SCAN gives orthorhombic Si₃Al₅ in Cmmm (constrained to the Ga₃Al₅ lattice) an electronic density of states near the Fermi level (within about 0.2 eV) of 0.425 states/eV per atom.